Simulation summary

HfCoNiIn (1 1 0) (No. 216), slab thickness = 6.6 Å by HSEsol (remark: doubtful) -> work function Φ 4.31 eV
D024 ZrPd3 (0001), slab thickness = 20.7 Å by PBEsol -> work function Φ 4.69 eV
LaPtAuGa2 (1 1 0) (No. 129), slab thickness = 6.6 Å by HSE06 -> work function Φ 3.78 eV
ZrPtSi2 (0 0 1) (No. 63), slab thickness = 7.8 Å by HSE06 -> work function Φ 4.44 eV
Y3Cu2Zn4 (0 0 1) (No. 12), slab thickness = 7.6 Å by HSE03 -> work function Φ 3.62 eV
YScPd2 (1 1 0) (No. 123), slab thickness = 9.5 Å by HSE06 -> work function Φ 3.21 eV
BaIrGa2 (11-20) (No. 166), slab thickness = 12.8 Å by r2SCAN -> work function Φ 3.11 eV
Sc3Pd2Al3Si (10-10) (No. 189), slab thickness = 12.2 Å by r²SCAN+SOC -> work function Φ 3.52 eV
Ta4NbW (P4/mmm), (110) surface, 9.2 Å film by PBEsol -> work function Φ 4.78 eV
MgAgBi (0 0 1) (No. 129), slab thickness = 13.7 Å by PBEsol (remark: doubtful) -> work function Φ 3.73 eV
Nb3W2Mo2 (10-11) (No. 166), slab thickness = 7.7 Å by PBEsol -> work function Φ 4.22 eV
Zr4CoAg (1 1 0) (No. 123), slab thickness = 9.0 Å by vdW-DF-C09 -> work function Φ 3.28 eV
Y2TeS (11-20) (No. 194), slab thickness = 8.0 Å by r2SCAN -> work function Φ 2.98 eV
Fe6Ga (0001) (No. 166), slab thickness = 17.1 Å by HISS (remark: doubtful: the cells may be in different spin or electronic states, so their differences needn't come from the stated change) -> work function Φ 3.68 eV
Nb2IrPdSi2 (Pmc21), (010) surface, 7.3 Å film by LDA -> work function Φ 4.55 eV
Mg6ZnIn2 (P-62m), (10-10) surface, 14.0 Å film by mBEEF -> work function Φ 4.03 eV
Ti4CrGe3 (1 0 1) (No. 140), slab thickness = 4.4 Å by HSE06 -> work function Φ 3.89 eV
Pd3In (10-10) (No. 194), slab thickness = 9.8 Å by HSE06 -> work function Φ 4.68 eV
CaLa2Zn (Immm), (001) surface, 12.3 Å film by r²SCAN+SOC -> work function Φ 2.56 eV
ScMnGe (1 0 0) (No. 129), slab thickness = 9.5 Å by LDA -> work function Φ 4.17 eV
BaAg2Ge2, thin film exposing the (100) face, roughly 9 Å in thickness, outermost Ag sites occupied by Cd by PBEsol -> work function Φ 3.63 eV
MnPt3Sb8 (R-3), (0001) surface, 11.1 Å film by HSE06 (remark: not the ground state) -> work function Φ 4.62 eV
GeSi3C (R-3m), (11-20) surface, 5.4 Å film by LDA -> work function Φ 4.74 eV
Rh7In3 (1 0 0) (No. 12), slab thickness = 13.7 Å by vdW-DF-cx -> work function Φ 4.50 eV
Ta3Au (1 1 0) (No. 123), slab thickness = 4.8 Å by r²SCAN+rVV10 -> work function Φ 4.58 eV
TiIrAl2, thin film exposing the (100) face, ~8 Å thick by r2SCAN -> work function Φ 4.36 eV
In2S (P31m), (10-10) surface, 22.8 Å film by r2SCAN (remark: doubtful) -> work function Φ 3.60 eV
LaNi3Zn2 (Cmcm), (110) surface, 18.4 Å film by HSE06 -> work function Φ 3.20 eV
Nb2V3Fe (P63/mmc), (10-10) surface, 8.6 Å film by PBEsol -> work function Φ 4.25 eV
LaRhGe (C2/m), (110) surface, 8.2 Å film by PBEsol -> work function Φ 4.11 eV
AuAg2SiSe4 (1 0 0) (No. 121), slab thickness = 14.4 Å by r²SCAN+SOC -> work function Φ 5.89 eV
YScIr (Pnma), (001) surface, 12.8 Å film by PBEsol -> work function Φ 3.05 eV